First-principles data

[RPBE] Co, (001)-oriented film, about 12 Å thick, with Cu for the outermost Co: computed VBM–CBM gap = 0.0 eV
[PBE+D3(BJ)] Bi4Sb2Se3Te6 in Cm: cell volume per atom = 31 Å3/atom
[r2SCAN] InZr2C MAX phase in P6_3/mmc, #194, neutral In-site vacancy, 32-atom cell: DOS within ~0.4 eV of E_F = 0.372 states/eV per atom
[PBE] CaGeSi in R3m, #160: incompressibility = 56 GPa